Calculated properties

formula  symmetry  system  functional  remark  result
Co (cobalt metal)  -  (001)-cut slab, ~10 Å thick  DFT-r2SCAN  -  electronic DOS in a window of about ±0.2 eV centered on the Fermi energy 0.699 states/eV per atom; spin polarization around the Fermi energy -60.59 %; maximum local spin moment 2.006 μB
TaNb3O8  Cmmm  (010) surface, 7.0 Å film  DFT-PBEsol  -  electronic DOS in a window of about ±0.2 eV centered on the Fermi energy 0.675 states/eV per atom
Ti3O2  R-3c, No. 167  -  DFT-PBEsol  doubtful  electronic DOS in a window of about ±0.2 eV centered on the Fermi energy 0.317 states/eV per atom
CsCl-type CoGa(110) surface  -  10.2 Å thin film  DFT-PBEsol  -  electronic DOS in a window of about ±0.2 eV centered on the Fermi energy 0.674 states/eV per atom
CuSnO2  P4mm, No. 99  two-dimensional (2D) nanosheet, 2-layer stack  DFT (LDA)  doubtful  electronic DOS in a window of about ±0.2 eV centered on the Fermi energy 0.453 states/eV per atom
YMnAl(100) surface  P4/nmm, No. 129  8.4 Å thin film  DFT (LDA)  -  electronic DOS in a window of about ±0.2 eV centered on the Fermi energy 0.922 states/eV per atom; spin polarization around the Fermi energy -21.05 %; maximum local spin moment 2.382 μB
CuGaSTe  Pm, No. 6  -  PBE+D3(BJ)  -  electronic DOS in a window of about ±0.2 eV centered on the Fermi energy 0.483 states/eV per atom
RuCo2  -  (100)-cut slab, ~9 Å slab cut parallel to the {10-12} planes of the hexagonal parent structure  DFT (LDA)  -  electronic DOS in a window of about ±0.2 eV centered on the Fermi energy 1.356 states/eV per atom; spin polarization around the Fermi energy -9.03 %; maximum local spin moment 1.685 μB